First-principles data

Q: What does WC give for trigonal Ba2CaNbO9SrTa [P3m1] (remark: doubtful: it includes the strain energy of another functional's geometry)?
A: The excess enthalpy over a mechanical mixture of P3m1 Ba3SrTaNbO9 and P3m1 Ca3SrTaNbO9 is 16.91 meV atom⁻¹.

Task: estimate the AM05 result for trigonal BaCa2NbO9SrTa [P3m1] (remark: doubtful: the cell and its end members may not have kept one structure).
Answer: excess enthalpy over a mechanical mixture of P3m1 Ba3SrTaNbO9 and P3m1 Ca3SrTaNbO9 3.625 meV atom⁻¹